Simulation summary

Task: estimate the DFT-HSE06 result for the Ti-Rh-Al compound TiRhAl<sub>2</sub> [#139] (at 4.5 GPa).
Answer: lowest zone-centre optic mode frequency (negative when imaginary) -304.4 cm-1